Computed values

| crystal | space group | system | method | remark | result |
|---|---|---|---|---|---|
| MgSn3Sr2Zn4 | P-4m2, No. 115 | (001)-oriented surface, terminated by a half-occupied layer of Sr, with Zn beneath | r²SCAN | - | work function 2.42 eV |
| 4H-silicon carbide | - | Sc-on-Si substitution next to a Si-on-C antisite (Sc_{Si}–Si_{C}) | HSE | Sc_Si–Si_C(+4) may not be converged; shallow levels aren't counted | highest stable charge 4 e |